bare W(110) vs. a-SiO2 (4.1 OH/nm²), initial uptake of tricarbonyl(trimethylenemethane)ruthenium after the inhibitor aniline (100 Pa; a layer with a one-molecule gap in each cell wherever it stays), precursor partial pressure 10 Pa by transition-state theory on r²SCAN+rVV10 (no better than guessing on published processes) (remark: this method missed its lab check on sticking probabilities; first steps on ideal surfaces, not a film's selectivity; one patch of a glass that a learned potential made; the limits are for a further step that takes 1 s or no time; the reference surface relaxed to a lower form; the slab has a lower form; this approach missed its lab check on selectivity; uptake on W(110) may be too high) -> lower bound on the uptake rate on W(110) relative to that on SiO2 at 250 °C, as log10 7.3, lower bound on the uptake rate on W(110) relative to that on SiO2 at 350 °C, as log10 7.0, upper bound for the uptake rate on W(110) relative to that on SiO2, as log10, at 250 °C 8.8, upper bound for the uptake rate on W(110) relative to that on SiO2, as log10, at 350 °C 10.3